Computed values

an isolated pair of neutral N and K atoms, lowest electronic state found, relative to the separate atoms / scalar-relativistic r2SCAN (remark: not checked against measurements) / interaction energy (1.4 Å apart): 4.141 eV / interaction energy (1.5 Å apart): 2.976 eV / interaction energy (1.6 Å apart): 2.210 eV / interaction energy (1.8 Å apart): 0.485 eV / interaction energy (2 Å apart): -0.596 eV / interaction energy (2.2 Å apart): -1.000 eV
Rh (space group Fm$\bar{3}$m), unsupported (111) film with a thickness of 1.76 nm, made, thickness: 8 atomic layers, adsorbate: O (ordered, top side only), coverage: 8 atoms/nm² / RPBE on rescaled r2SCAN geometries (remark: functionals differ widely on its moments) / largest atomic magnetic moment: 0.00 μB
SiO$_2$ on the (0001) and (000-1) surfaces of 4H-SiC, Si atom (bonded to 4 C at 1.88 to 1.89 Å; 6.4 Å into the 4H-SiC from the interface at the C face (000-1) of 4H-SiC) in a stack / r2SCAN ΔSCF on HSE06 geometries (remark: atoms' shifts narrowly missed their lab check; one small model of the interface; the frozen core made Si's shifts 12% too large in test molecules) / core-level Si 2p binding-energy shift (relative to the mean line inside the 4H-SiC): 0.03 eV
a free-standing (010) film of 4 cation layers cut from brookite (Pbca) TiO2, indexed on a 9.2 × 5.4 × 5.1 Å cell, bare / one-shot HSE06 on r2SCAN+rVV10 orbitals and geometries (remark: not checked against measurements; these methods wrongly put other TiO2 phases below rutile) / energy relative to the bulk rutile (P42/mnm) phase: 286.6 meV per cation / energy of the crystal that it was cut from relative to the bulk rutile (P42/mnm) phase: -42.7 meV per cation
gaseous Mo(O)H⁺, triplet, cation of: hydridooxomolybdenum / ωB97X-D3(BJ) / harmonic wavenumber (mode 1 of 3 in ascending order): 515 cm-1 / harmonic wavenumber (mode 2 of 3 in ascending order): 1177 cm-1 / harmonic wavenumber (mode 3 of 3 in ascending order): 1988 cm-1
pristine hexagonal La$_2$O$_3$(0001), Cl atom (in Cl3Hf; bonded to Hf, and to La of the surface) of the adsorbed product of the step HfCl4 → HfCl3* + Cl*, areal coverage of 0.83 per square nanometer / r2SCAN ΔSCF on r2SCAN+rVV10 geometries (remark: its lab check passed, but had no case like this; the product may have lower forms; a little less sure, as it converged slowly) / core-level Cl 2p3/2 binding energy (from the vacuum level of the adsorbate-free surface, calibrated to one measured line): 203.39 eV
gaseous Hguan⁺, doublet, cation of: N,N'-diisopropyl-N'',N''-dimethylguanidine / ωB97X-D3(BJ) / Hirshfeld charge on the C atom that bears no H: 0.20 e / Hirshfeld charge on the NH group: 0.07 e / lowest Hirshfeld spin population on one CH3 group: 0.00 / highest Hirshfeld spin population on one CH3 group: 0.02 / lowest Hirshfeld spin population on one CH group: 0.01 / highest Hirshfeld spin population on one CH group: 0.11
Si-I, (S$_\text{Si}$ + B$_\text{Si}$) complex, charge 0, spin 1/2, about C3v symmetry, nucleus: Si with 4 Si at 2.35 to 2.38 Å, 3.79 Å from the atom with the most spin, mean of 6 alike / r2SCAN on HSE06 geometries (remark: probably depends on the cell's size) / net spin on the atom (in its Voronoi cell): 0.012 electrons